DFT results

At the GGA-PBEsol level, HfZrSe4 [P-4m2] shows a density ρ of 7.025 g cm⁻³, an average nearest-neighbor distance of 2.661 Å, a lattice parameter a of 4.572 Å, a c of 6.622 Å and an average of the 4 shortest interatomic distances from the Zr site of 2.664 Å.